Calculations on Mo at the coincidence heterointerface of Ir(111) on Si-terminated 3C-SiC(111) (one solute atom per 0.77 nm², matched at 4:3 surface cells, rotated by 30°, SiC strained by 1.9% and 1.9%) with DFT-r2SCAN (remark: not checked against measurements; an idealized interface, with no sites tried inside the SiC; the conductor would break within itself first) yield a ΔE_seg (free surface) for a solute moving from a bulk Ir substitutional site onto the Ir fracture surface, negative if bound of -0.35 eV.

With DFT-HSE06, we obtain for S on Ge's site in diamond-cubic Ge (space group Fd-3m) (in its lowest form at each charge) a lowest principal value of the force dipole tensor at defect charge q = 0 (positive when it dilates the crystal) of -3.1 eV, a P2 (q = 0), elastic dipole tensor eigenvalue with P1 ≤ P2 ≤ P3 (positive for expansion) of -3.1 eV and a largest principal value of the elastic dipole tensor in charge state 0 (positive for lattice expansion) of 9.5 eV.

With r²SCAN+rVV10, we obtain for a surface O atom (bonded to H and Si, and to Ta of the adsorbate; 3.4 Å below the adsorbate-free surface's top heavy atom) beside intact adsorbed TaF5 on α-cristobalite SiO2(101) with 2.4 OSiMe3 and 2.4 OH per nm² (coverage 0.61 per nm²) (remark: one of several forms of this termination) a bonded O–H distance of 0.97 Å, a bonded O–Si distance of 1.69 Å and a substrate–adsorbate bond distance d(O–Ta) of 2.22 Å.

With r²SCAN+rVV10, we obtain for the etch step (*Si)2SiF2 + Br(g) → (*Si)SiBrF2 + *Si• (Br• breaking the Si-Si back bond; once the site has reacted with 1 F2) on (2×1) Si(100) with F on every dimer atom, one each (1.18 nm² cell) (remark: this method missed its lab check on barriers; no saddle was found; semilocal DFT tends to lower or remove radicals' barriers; the path was followed in a higher electronic state) an Ea from the initial state of the path of 0.00 eV.